[DFT (r2SCAN)] hexagonal perovskite Ru2TmBa3O9: mean electron mass = 9.50 m_e
[DFT (r2SCAN)] NpZnBaO5 in C2/c: mean electron mass = 3.60 m_e